First-principles data

formula, symmetry, functional, result
HgRbSbSe3, P2_1/c, r2SCAN+rVV10, 11 component of the elastic stiffness tensor in Voigt notation 28.3 GPa; 12 component of the elastic stiffness tensor in Voigt notation 10.6 GPa; 13 component of the elastic stiffness tensor in Voigt notation 13.7 GPa; 22 component of the elastic stiffness tensor in Voigt notation 42.1 GPa; 23 component of the elastic stiffness tensor in Voigt notation 9.1 GPa; 33 component of the elastic stiffness tensor in Voigt notation 35.9 GPa
HfTiS4, P2/m, r2SCAN+rVV10, 46 component of the elastic stiffness tensor in Voigt notation -3.1 GPa
Al2Ge2O7, C2/m, DFT-r2SCAN, 44 component of the elastic stiffness tensor in Voigt notation 89.3 GPa; 55 component of the elastic stiffness tensor in Voigt notation 73.5 GPa; 66 component of the elastic stiffness tensor in Voigt notation 85.1 GPa; 15 component of the elastic stiffness tensor in Voigt notation 40.0 GPa; 25 component of the elastic stiffness tensor in Voigt notation -8.4 GPa; 35 component of the elastic stiffness tensor in Voigt notation -26.4 GPa
Al8Ni4La, I4/mmm, DFT-r2SCAN, 11 component of the elastic stiffness tensor in Voigt notation 279 GPa; 12 component of the elastic stiffness tensor in Voigt notation 57.0 GPa; 13 component of the elastic stiffness tensor in Voigt notation 56.7 GPa; 33 component of the elastic stiffness tensor in Voigt notation 254 GPa; 44 component of the elastic stiffness tensor in Voigt notation 75.2 GPa; 66 component of the elastic stiffness tensor in Voigt notation 82.1 GPa
Cu8Ni4Ca, I4/mmm, DFT-r2SCAN, 11 component of the elastic stiffness tensor in Voigt notation 258 GPa; 12 component of the elastic stiffness tensor in Voigt notation 63.1 GPa; 13 component of the elastic stiffness tensor in Voigt notation 96.7 GPa; 33 component of the elastic stiffness tensor in Voigt notation 245 GPa; 44 component of the elastic stiffness tensor in Voigt notation 51.9 GPa; 66 component of the elastic stiffness tensor in Voigt notation 35.8 GPa
Rh2La2Si, C2/c, DFT-r2SCAN, 44 component of the elastic stiffness tensor in Voigt notation 20.0 GPa; 55 component of the elastic stiffness tensor in Voigt notation 29.0 GPa; 66 component of the elastic stiffness tensor in Voigt notation 34.6 GPa; 15 component of the elastic stiffness tensor in Voigt notation -0.4 GPa; 25 component of the elastic stiffness tensor in Voigt notation 22.0 GPa; 35 component of the elastic stiffness tensor in Voigt notation -0.4 GPa
Bi4Ag2Sr3, C2/m, r2SCAN+rVV10, 11 component of the elastic stiffness tensor in Voigt notation 48.5 GPa; 12 component of the elastic stiffness tensor in Voigt notation 39.0 GPa; 13 component of the elastic stiffness tensor in Voigt notation 28.5 GPa; 22 component of the elastic stiffness tensor in Voigt notation 70.7 GPa; 23 component of the elastic stiffness tensor in Voigt notation 23.7 GPa; 33 component of the elastic stiffness tensor in Voigt notation 77.3 GPa
Sc8CSe3S3, R-3m, DFT-r2SCAN, 11 component of the elastic stiffness tensor in Voigt notation 166 GPa; 12 component of the elastic stiffness tensor in Voigt notation 42.7 GPa; 13 component of the elastic stiffness tensor in Voigt notation 53.0 GPa; 33 component of the elastic stiffness tensor in Voigt notation 151 GPa; 44 component of the elastic stiffness tensor in Voigt notation 68.4 GPa; 14 component of the elastic stiffness tensor in Voigt notation -17.4 GPa